{"formula": "Ca₂CuAlO₃S", "sg": "P4/nmm, No. 129", "case": "gap: HSE06, wavelength: 589, thickness: 500", "xc": "an independent-particle absorption spectrum (r2SCAN, shifted to HSE06's gap)", "calculated offset of the absorption edge above Eg [eV]": 0.03, "refractive index at 589 nm": 2.21, "589 nm birefringence": 0.040}
{"formula": "LiAl2TaO6", "sg": "R3", "case": "(01-15) surface", "xc": "r2SCAN", "surface energy per unit area [J/m^2]": 1.67}
{"formula": "Ba₈Ni₃Ta₄O₂₄", "sg": "R3̄m, No. 166", "case": "(0001) face, slab: large", "xc": "the study of adsorption in HSE06+D4 (starting from r2SCAN's structures)", "E_ads of OH (HSE06+D4) [eV]": 2.09}
{"formula": "thorium germanate (ThGeO₄)", "sg": "I4₁/amd, No. 141", "xc": "DD-RSH-CAM with spin-orbit coupling", "calculated bandgap [eV]": 7.34}
{"formula": "TlBa₆Ru₂Nb₃O₁₈", "sg": "P3̄m1, No. 164", "xc": "r2SCAN+rVV10", "bulk modulus K [GPa]": 93}
{"formula": "tantalum diselenide (TaSe₂)", "sg": "P3̄, No. 147", "xc": "r2SCAN+rVV10", "mean surface energy of the equilibrium morphology [J/m^2]": 0.37, "percentage area of the main crystallographic form in the equilibrium habit [%]": 56, "flatness of the minimum-surface-energy crystal shape": 3.27, "particle elongation (Gibbs–Wulff construction)": 1, "degree of sphericity of the equilibrium crystal habit": 0.74, "energy of formation for a particle 5 nanometres in size [eV/atom]": -0.846}
{"formula": "Sr12BiTa7O32", "sg": "P1", "xc": "HSE06", "V/N [Å³ per atom]": 15.5}
{"formula": "Y2ReIr3", "sg": "R-3m", "xc": "r2SCAN", "density [g/cc]": 14.42, "energy relative to competing phases [meV per atom]": -14, "atomisation energy per atom [eV/atom]": 6.93, "N(EF) [per eV per atom]": 0.57}